First-principles data

According to MACE-MPA-0 (machine-learned potential), Zr6Ni2Li3CuAl6 in P-6 has an isotropic shear modulus μ (Hill approximation) of 48.88 GPa, a Young's modulus (Voigt–Reuss–Hill average) of 126.5 GPa, a highest Gamma-point phonon wavenumber of the calculated cell of 429.8 cm-1, a mixing enthalpy with respect to P-62m Zr3NiCu2Al3 and P-62m Zr3NiLi2Al3 of 1.273 meV/atom, a Poisson's ratio νH in the Hill approximation of 0.294 and a vL (polycrystal) of 5.755 km s⁻¹.
According to PBEsol+U, the double perovskite NiMnSc2O6(010) surface (t_film = 10.7 Å) (remark: not the ground state) has a conduction band minimum below the vacuum level of 4.71 eV.